Computed values

TiPtSSe3 (space group No. 156), lattice fixed to that of SnPtSSe3
functional: r²SCAN
theoretical energy gap: 0.00 eV

W2Mo2S7Se (space group No. 8)
functional: PBE+D3(BJ)
ΔHf: -0.95 eV atom⁻¹

HfPtSe2Te2 (space group No. 10)
functional: PBE+D3(BJ)
ΔHf: -0.63 eV atom⁻¹

Ag2Bi (space group R-3m)
functional: PET-OMAD-S (machine-learned potential)
lowest optical-branch frequency at the BZ center (negative for an imaginary mode): 50.90 cm-1